the Mo vacancy on Mo/Si-terminated A15 Mo3Si(211), ideal cut, lowest-energy termination / r2SCAN meta-GGA (remark: this method missed its lab check on pure metals' adatoms; a lower path may exist; this ideal face wouldn't be stable in equilibrium) / hopping barrier along [01-1]: 2.85 eV / diffusion activation energy parallel to [01-1], including the defect formation energy, for the stoichiometric crystal at 300 °C: 3.41 eV
amorphous InGaZnO4, H atom (neighbours Zn at 1.68 Å (which has 3 O), In at 1.98 Å (6 O); nearest O at 2.41 and 2.74 Å) at an O vacancy holding one H (charge 0; as H on metal; the missing O was bonded to 2 In, 1 Ga and 1 Zn; nearest metals In at 1.9 Å, In at 2.1 Å, Zn at 2.2 Å, Ga at 3.3 Å and Ga at 3.4 Å) / HSE06 on r2SCAN geometries (remark: a learned potential made the glass; it may ionize in a larger cell; this form is never the stable one in HSE06) / atomic s spin population ρ_s in the PAW sphere: 0.003 electrons
reaction AlCpI2* → AlI2* + (Cp)* on Al/Ni-terminated NiAl(110) / harmonic transition-state theory on RPBE//rev-vdW-DF2 / log10(k_f/s⁻¹) at 200 °C: 5.9 / log10(k_f/s⁻¹) at 300 °C: 6.8 / log10(k_f/s⁻¹) at 400 °C: 7.4 / log10 of the reverse rate constant in s⁻¹ at 300 °C, per site at unit coverages: 8.6 / log10 of the reaction probability per gas-surface collision at 300 °C: -8.0
AlN(10-10), with one NH2 on each top Al and one H on each top N, band of the symmetric N-H stretch of NH2 bonded to Al and Hf (one mode per cell) at the reacting site after the step N-H* + HfCl4 → N-HfCl3* + HCl, 0.9 nm² cell / HSE06-D3(BJ) (remark: not checked against measurements; the product may have lower forms) / absolute IR intensity A per cell (E-field perpendicular to the surface): 2.8 km/mol
amorphous Ga-Zn mixed oxide with a molar Ga-to-Zn ratio of 1:2, O atom (bonded to 2 Ga and 2 Zn; 2.89 Å from the defect) at interstitial H (charge -1; as H on metal; nearest metals Ga at 1.6 Å, Zn at 1.8 Å, Zn at 2.8 Å, Ga at 2.9 Å and Ga at 2.9 Å) / HSE06 on r2SCAN geometries (remark: such values missed their lab check; a learned potential made the glass; usually not the lowest form at this charge) / nuclear quadrupole coupling constant C_Q of ¹⁷O: 3.42 MHz
isolated Cu⁰–Se⁰ atom pair, lowest-energy state found, zero impact parameter, as a function of c.m. collision energy / scalar-relativistic LDA (remark: not checked against measurements) / r_min(E = 1000 eV): 0.573 Å / r_min(E = 3000 eV): 0.3995 Å
GaPdY (Pnma, no. 62), after r2SCAN structural relaxation, unit cell with b < a < c / HSE06 + Boltzmann transport with a constant mean free path (remark: the same calculation in r2SCAN missed its lab check) / 1/(e·abs(mean R_H)) at 295 K: 6.63 ×10²² cm⁻³ / Hall mobility per nanometre of carrier mean free path (T = 295 K): 0.576 cm² V⁻¹ s⁻¹
the reaction SiClN(C(CH3)(NCH3))(CH3)* → SiN(C(CH3)(NCH3))(CH3)* + Cl* on Si-terminated MnP-type RhSi(011) (axes b < a < c) / optB88-vdW//rev-vdW-DF2 (remark: not checked against measurements) / energy of reaction with all species adsorbed separately: -0.04 eV
gaseous Ir(NO), name: nitrosyliridium / binary-encounter-Bethe (BEB) theory on Hartree-Fock orbitals with an ωB97M-V threshold (remark: not checked against measurements; its ionization threshold is unsure; Hartree-Fock's electronic state may differ from DFT's) / peak electron-impact TICS: 9.88 Å² / E(σ_max) for electron-impact ionization: 75 eV
tetragonal (P42/nmc) Hf0.5Zr0.5O2 with Al on 6.25% of the cation sites and compensating vacancies on 1.56% of the O sites, clamped to the polar phase's (001) plane at -3% biaxial strain, in its own lowest orientation, one quasi-random Hf15Zr15Al2O63 cell / r2SCAN meta-GGA (remark: not checked against measurements; the tetragonal cell is distorted, and is tetragonal only on average) / mean high-frequency relative permittivity: 4.73
a-In–Ga–Zn–O with cation ratio In:Ga:Zn = 10:1:1, Zn atom (bonded to 4 O; to 5 O without the defect; 3.95 Å from the defect) at an O vacancy (charge +2; the missing O was bonded to 2 In and 1 Ga; nearest metals In at 2.0 Å, In at 2.2 Å, Ga at 2.3 Å, In at 3.6 Å and Zn at 3.8 Å) / r2SCAN meta-GGA (remark: such values missed their lab check; a learned potential made the glass; includes a lasting rearrangement of the glass) / ⁶⁷Zn quadrupolar coupling constant C_Q: 30.2 MHz / electric field gradient asymmetry parameter: 0.48
gas-phase dissociative ionization e⁻ + InMe(hfac) → In(hfac) + CH3⁺ + 2 e⁻, hfac: hexafluoroacetylacetonato / B2GP-PLYP-D3(BJ)//ωB97X-D3(BJ) (remark: not checked against measurements) / minimum energy thermochemically required for the reaction at 0 K: 10.32 eV
a-Si3N4 with an areal density of 4.3 per nm² for NH2 and 4.3 per nm² for NH, reaction [C2H3O2]* + Mo(cht)(CO)3 → [C2H3O2]Mo(cht)(CO)2* + CO (Mo(cht)(CO)3 = tricarbonyl(cycloheptatriene)molybdenum) at a full inhibitor layer of acetic acid (bound by AcOH + NH2* → C2H3O2* + NH3; 4.3 per nm²), less one molecule per cell,, 1.16 nm² surface unit cell, gas-phase pressure of 10 Pa / transition-state theory on HSE06-D3(BJ)//r2SCAN+rVV10 (remark: not checked against measurements; its edge-sharing tetrahedra may be unusually reactive; one patch of a glass that a learned potential made; the separated products may be too high; the slab has a lower form; with estimated vibrations) / Arrhenius-form activation energy for release of the gaseous product from the surface at 250 °C: 0.74 eV / log10 k in s⁻¹ for the product desorption step at 250 °C: 6.6
bare C54-phase TiSi2(001), tricarbonyl(trimethylenemethane)ruthenium adsorbed on a full inhibitor layer of acetylacetone (enol) (bound by Hacac → C5H7O2* + H*; 2.6 per nm²), less one molecule per cell,, supercell area of 1.57 nm² / optB88-vdW//r2SCAN+rVV10 (remark: not checked against measurements; the slab has a lower form) / E_ads of the molecule (negative = bound): -1.51 eV
clean RuAl(110), surface Al atom (bonded to 6 Ru and 3 Al, and to 2 C of the adsorbate; 0.1 Å below the adsorbate-free surface's top heavy atom) beside intact adsorbed (benzene)(1,3-cyclohexadiene)ruthenium, 1.00 nm⁻² coverage / r2SCAN+rVV10 (remark: partly dissociated, with a bond stretched by over 18%; at best metastable, as a reacted form is lower) / Al-Ru bond length (min): 2.46 Å / longest Al–Ru bond length: 2.60 Å / smallest bonded Al–Al distance: 2.84 Å / longest Al–Al bond length: 3.00 Å / shortest surface–adsorbate Al–C distance: 2.31 Å / maximum bond length r_max(Al–C_ads): 2.37 Å
Mo(C2H4)(CO)2 → Mo(CO)2 + C2H4 (gas phase) / B2GP-PLYP-D3(BJ)//ωB97X-D3(BJ) (remark: not checked against measurements; a ground state's spin is unsure) / BDE(0 K): 2.10 eV
the gas-phase dissociative electron attachment e⁻ + MoF2(NH2) → MoF(NH2)⁻ + F / B2GP-PLYP-D3(BJ)//ωB97X-D3(BJ) (remark: not checked against measurements; a ground state's spin is unsure; spin-contaminated) / minimum energy thermochemically required for the reaction at 0 K: 4.79 eV
a-In–Ga–Zn–O with cation ratio In:Ga:Zn = 1:2:1, O atom (bonded to 2 In, 1 Ga and 1 Zn; 2.77 Å from the defect) at an O vacancy holding one H (charge +1; as H on metal; the missing O was bonded to 2 In and 1 Ga; nearest metals In at 2.0 Å, In at 2.1 Å, Ga at 3.0 Å, In at 3.3 Å and Zn at 3.3 Å) / LAK on r2SCAN geometries (remark: such values missed their lab check; a learned potential made the glass) / nuclear quadrupole coupling constant C_Q of ¹⁷O: -2.36 MHz
zinc-blende InP, Ba at the In position / HSE06 hybrid DFT (remark: a charge may not be stable; not checked against measurements) / (-/0) level relative to the valence band maximum: 0.59 eV / (-/0) level's depth below the conduction band minimum: 0.83 eV
hydroxylated wurtzite ZnO(0001), with 5.6 bridging OH per nm², reaction OH* + MeSO3H → O3SMe* + H2O (surface group's replacement), 1.08 nm² cell / HSE06-D3(BJ)//r2SCAN+rVV10 (remark: not checked against measurements; the polar slab has an unscreened field; the product isn't quite the equation's) / reaction energy after desorption of the gaseous product, relative to the separated reactants: -1.87 eV / reaction energy excluding product desorption (separated reactants to adsorbed products): -3.08 eV / E_des of the gaseous product: 1.20 eV
Al (fcc) sigma-3 (112)[1-10] symmetric tilt grain boundary containing O, 1 solute atom per 0.78 nm² / RPBE (remark: the same calculation in r2SCAN missed its lab check) / min E_seg vs. interstitial solute in bulk Al (E_seg < 0: segregation favored): -0.14 eV
clean Cu(111), reaction [C6H5S]* + RuO4 → [C6H5S]ORuO3* at a full inhibitor layer of benzenethiol (bound by PhSH → C6H5S* + ½ H2; 5.4 per nm²), less one molecule per cell,, supercell area of 1.48 nm² / r2SCAN+rVV10 / reacting S–O bond distance at the saddle point: 2.23 Å / reacting Ru–O bond distance at the saddle point: 1.82 Å
the second transition state in the aqueous cleavage of the Si-O bond of Si(OH)3-OH by F⁻, 3 further explicit waters, etchant at 1 mol/L, associative path; at this point: Si-O breaks and 2 H transfers / ωB97M-V/SMD//B3LYP-D4 / Si(central)–O(leaving) Wiberg index: 0.28 / q_IAO(central Si): 1.93 e / partial charge on the leaving oxygen from intrinsic atomic orbital analysis: -0.79 e
single Mo adatom on clean NiSi(010) (Pnma setting with b as the shortest axis), allowing chemical reaction with the surface / RPBE (remark: the same calculation in r2SCAN+rVV10 missed its lab check; it reacts with the surface, and a lower structure may well be missing; the thin slab distorts; the surface is metastable, as it has a lower form) / atomic binding energy to the surface, referenced to the atom in vacuum (positive if bound): 4.97 eV